r2SCAN ΔSCF run on amorphous In-Ga-Zn oxide (In:Ga:Zn = 1:4:1), O atom (of a hydroxyl; neighbours Zn at 2.09 Å (which has 4 O), In at 2.13 Å (5 O), Zn at 2.22 Å (5 O); H at 1.041 Å; 1.04 Å from the defect) at interstitial H (charge -1; as a hydroxyl; nearest metals Zn at 2.4 Å, Ga at 2.5 Å, In at 2.6 Å, Zn at 2.7 Å and Zn at 2.7 Å) (remark: a learned potential made the glass; it may ionize in a larger cell; metals trap two of the electrons, and in HSE06 such forms are almost never as stable as charge +1; without the cell's charged background, about 0.2 eV higher per unit of positive charge) finished: core-level O 1s binding-energy shift (relative to its element's mean in the defect-free film) = -0.26 eV
PBEsol ΔSCF on HSE06 geometries run on amorphous HfO₂ film on amorphous Al₂O₃, O atom (bonded to 1 H at 1.01 Å, 1 Al at 1.84 Å and 1 Hf at 2.09 Å; bonded to the added H; 0.4 Å into the amorphous HfO2 from the interface) at interstitial H (charge +1; 0.6 Å into the amorphous HfO2 from the interface) in a stack (remark: atoms' shifts narrowly missed their lab check; one small model of the interface; includes a wider rearrangement of the stack) finished: core-level O 1s binding-energy shift (relative to the same atom without the defect) = 1.78 eV, initial-state part of the O 1s shift (relative to the same atom without the defect) = 1.10 eV, final-state (screening) part of the O 1s shift (relative to the same atom without the defect) = 0.68 eV
r2SCAN ΔSCF run on amorphous In-Zn mixed oxide with a molar In-to-Zn ratio of 1:5, O atom (neighbours Zn at 1.91 Å (which has 4 O), Zn at 1.92 Å (4 O), Zn at 1.95 Å (4 O), Zn at 2.49 Å (5 O); 2.72 Å from the defect) at interstitial H (charge -1; as H on metal; nearest metals Zn at 1.6 Å, Zn at 1.9 Å, Zn at 2.1 Å, Zn at 3.0 Å and Zn at 3.1 Å) (remark: not checked against measurements; a learned potential made the glass; usually not the lowest form at this charge; without the cell's charged background, about 0.2 eV higher per unit of positive charge) finished: core-level O 1s binding-energy shift (relative to its element's mean in the defect-free film) = -0.64 eV
r2SCAN ΔSCF on HSE06 geometries run on amorphous Al₂O₃ film on amorphous SiO₂, O atom (bonded to 1 H at 0.96 Å and 2 Al at 1.80 to 1.88 Å; bonded to the added H; 3.0 Å into the amorphous Al2O3 from the interface) at an O vacancy with added 2 H (charge +4; 2.4 Å into the amorphous Al2O3 from the interface) in a stack (remark: atoms' shifts narrowly missed their lab check; one small model of the interface; includes a wider rearrangement of the stack; an unsure alignment; atoms move off their sites; the passivant doesn't stay bonded at the defect) finished: core-level O 1s binding-energy shift (relative to the mean line inside the amorphous Al2O3 without the defect) = 3.75 eV
PBEsol ΔSCF on r2SCAN+rVV10 geometries run on bare, unpassivated NiSi(010) (space group No. 62, Pnma setting, b shortest), O atom (bonded to C and Si, and to Ni of the surface) of intact adsorbed Si(OEt)4, adsorbate coverage of 0.44 per nm² (remark: not checked against measurements; the thin slab distorts; the surface is metastable, as it has a lower form) finished: core-level O 1s binding-energy shift (relative to O bonded to C and Si in gaseous Si(OEt)4, after adding the adsorbate-free surface's work function) = 0.47 eV
PBEsol ΔSCF on HSE06 geometries run on amorphous SiO₂ film on amorphous InGaZnO₄, O atom (bonded to 1 Ga at 1.85 Å, 1 Zn at 1.92 Å and 1 In at 2.12 Å; 2.8 Å from the defect's centre; 4.1 Å into the amorphous InGaZnO4 from the interface) at an O vacancy (charge +2; 2.2 Å into the amorphous InGaZnO4 from the interface) in a stack (remark: atoms' shifts narrowly missed their lab check; one small model of the interface; includes a wider rearrangement of the stack; an unsure alignment; the defect has rebonded away from its first site) finished: core-level O 1s binding-energy shift (relative to the same atom without the defect) = -0.28 eV, initial-state part of the O 1s shift (relative to the same atom without the defect) = -0.34 eV, final-state (screening) part of the O 1s shift (relative to the same atom without the defect) = 0.06 eV
HSE06 ΔSCF on r2SCAN+rVV10 geometries run on (101) surface of α-cristobalite SiO₂ with a single-silanol density of 4.9 nm⁻², O atom (in C10H28GeO2SbSi2; bonded to C and Ge; accepting an H bond from O; one of 2 alike) of the adsorbed product of the step O-Ge(OEt)3* + Sb(SiMe3)3 → O-Ge(OEt)2(Sb(SiMe3)2)* + SiMe3(OEt) (earlier: Ge(OEt)4 binds at O-H and loses OEt as EtOH), adsorbate coverage of 0.61 per nm² (remark: not checked against measurements; the product may have lower forms; less sure, as electrons probably drifted into a level that the hole pulls down) finished: core-level O 1s binding-energy shift (relative to O bonded to C and Ge in gaseous Ge(OEt)4) = 0.07 eV
HSE06 ΔSCF run on amorphous HfO₂ film on amorphous In₂O₃, O atom (bonded to 1 S at 1.64 Å and 2 Hf at 2.10 to 2.29 Å; bonded to the added S; 1.7 Å into the amorphous HfO2 from the interface) at an O vacancy with added S (charge +2; 2.6 Å into the amorphous HfO2 from the interface) in a stack (remark: atoms' shifts narrowly missed their lab check; one small model of the interface; includes a wider rearrangement of the stack; includes this model's interface dipole) finished: core-level O 1s binding-energy shift (relative to the mean line inside the amorphous In2O3 without the defect) = 1.99 eV
HSE06 ΔSCF on r2SCAN geometries run on amorphous In-Ga-Zn oxide (In:Ga:Zn = 1:1:4), O atom (of a hydroxyl; neighbours Zn at 1.99 Å (which has 4 O), In at 2.17 Å (6 O), Ga at 2.27 Å (5 O); H at 0.982 Å; 0.98 Å from the defect) at interstitial H (charge +1; as a hydroxyl; nearest metals Zn at 2.3 Å, Ga at 2.6 Å, Ga at 2.7 Å, In at 2.9 Å and Zn at 2.9 Å) (remark: a learned potential made the glass; without the cell's charged background, about 0.2 eV higher per unit of positive charge) finished: core-level O 1s binding-energy shift (relative to its element's mean in the defect-free film) = 1.11 eV
HSE06 ΔSCF on r2SCAN geometries run on amorphous In-Zn mixed oxide with a molar In-to-Zn ratio of 1:3, O atom (of those within 4 Å) whose 1s level changes most at an O vacancy (charge 0) (remark: not checked against measurements; a learned potential made the glass; most sites may ionize in a larger cell; some sites aren't minima in HSE06; some sites include a lasting rearrangement of the glass) finished: core-level O 1s binding-energy shift (relative to its element's mean in the defect-free film, mean over the 11 sites where it's bonded to 1 In and 3 Zn) = 0.07 eV, core-level O 1s binding-energy shift (relative to its element's mean in the defect-free film, mean over the 7 sites where it's bonded to 4 Zn) = 0.03 eV
PBEsol ΔSCF on HSE06 geometries run on amorphous SiO₂ layer on beta-Ga₂O₃(001), O atom (bonded to 1 Si at 1.65 Å and 2 Ga at 1.96 to 2.11 Å; 0.1 Å into the amorphous SiO2 from the interface) in a stack (remark: atoms' shifts narrowly missed their lab check; one small model of the interface; includes this model's interface dipole) finished: core-level O 1s binding-energy shift (relative to the mean line inside the β-Ga2O3) = 0.70 eV, initial-state part of the O 1s shift (relative to the mean line inside the β-Ga2O3) = 0.38 eV, final-state (screening) part of the O 1s shift (relative to the mean line inside the β-Ga2O3) = 0.32 eV
PBEsol ΔSCF on r2SCAN geometries run on baddeleyite (ZrO₂), defect pair of a titanium atom occupying a zirconium lattice site and a germanium atom occupying a zirconium lattice site, charge 0, atom: O with 1 Ge at 1.89 Å and 2 Zr at 2.20 to 2.23 Å, 1.9 Å from the defect (remark: such values missed their lab check) finished: core-level O 1s binding-energy shift (relative to the same site in the perfect crystal) = -0.11 eV, core-level O 1s binding-energy shift (relative to the mean over O's sites in the perfect crystal) = 0.12 eV